Simulation summary

## β-Co2As2O7 in C2/m, at 5 GPa
SevenNet-0 (machine-learned potential) results
remark: without LO-TO splitting
top zone-centre optical mode: 854 cm-1